Simulation summary

rearranged form of fluorinated rutile TiO2(110), with terminal F and bridging F, after replacing 3.5 O per nm² by 2 F each, reaction O(surface) + F2(g) → 2 F(surface) + 1/2 O2(g), 1.15 nm² cell / r²SCAN+rVV10 (remark: not checked against measurements; a rebuilt layer, which a real surface needn't reach; sensitive to the slab's thickness) / average ΔE of reaction over the coverage range from zero to the present coverage -4.12 eV